First-principles data

Li2H6PtO6 (No. 147), biaxially strained by -0.75% in the (0001) plane by HSE06+D3 → lowest optical phonon at the zone centre (negative if imaginary) 161.0 cm⁻¹
Sc6InGa2S3 (No. 12) by r2SCAN → volume 19.8 Å³/atom
HfTiPd (No. 129), constrained to the HfTiCu lattice by vdW-DF-cx → density of states within about 0.2 eV of the Fermi level 0.841 states/eV per atom
platinum (No. 229) by MEAM (force field) → energy relative to the fcc structure 275.8 meV/atom
In2Al2AsBi3 (No. 160), constrained to the In2Al2AsSb3 lattice by r2SCAN → mean distance to the nearest neighbour 2.631 Å, mean distance from the Bi site to its 4 nearest neighbours 2.744 Å
HfNbSi2O7 (No. 5), constrained to the HfVSi2O7 lattice by PBEsol → density of states within about 0.4 eV of the Fermi level 0.415 states/eV per atom
YSeI (Pmmn), -2% biaxial strain in the (001) plane by HSE06+D3 → calculated band gap 3.02 eV
SrMg2F6 (No. 162) by PET-MAD-S 1.6+D3(BJ) (machine-learned potential) → elastic constant C44 49.21 GPa, Poisson's ratio (Hill average) 0.296, longitudinal speed of sound in a polycrystal 6.084 km/s, transverse speed of sound in a polycrystal 3.275 km/s, elastic Debye temperature 457.4 K